First-principles data

[DFT (PBEsol)] CsK2Br3 in Immm, (010) surface, 10.3 Å film: electron affinity χ = 1.51 eV